First-principles data

r2SCAN predicts that Cu2InAlS3Te (space group P1, No. 1) has a volume of 22 Å³ per atom.

HSE06 gives PtPb2 (100) (space group I4/mcm, No. 140) (10.5 Å thin film) (remark: doubtful: it includes the strain energy of another functional's geometry) a surface energy of 0.4 J/m².

PBEsol+DMFT gives NiCu3O6 (space group Cmmm, No. 65) a largest lasting moment of a d shell in the paramagnet of 1.171 μB and a largest instantaneous moment of a d shell of 1.546 μB.

r2SCAN gives Se-site Sb in a sheet of MoSSe (1 of 12 replaced) (remark: doubtful) an electron affinity of 5.4 eV.

PET-OMAD-S (machine-learned potential) gives neutral interstitial Ga in AgHg2GaSe4 (space group I-42m, No. 121) (32-atom supercell, referenced to the pure elements) a formation energy of 1.0 eV.

r2SCAN predicts that Mo2Ir5Pt (space group Amm2) has a density of states within about 0.4 eV of the Fermi level of 0.743 states/eV per atom and an energy of mixing from MoIr3 and MoPt3 in the P63/mmc structure of 32.26 meV/atom.

PBEsol+D3(BJ) predicts that Sr2ZnPBi (010) (space group P21/m, No. 11) (4.5 Å thin film) has an ionization potential of 4.0 eV.

rVV10 gives ordered PtSe1.8Te0.2 (space group P3m1, No. 156) a density of states within about 0.4 eV of the Fermi level of 0.327 states/eV per atom.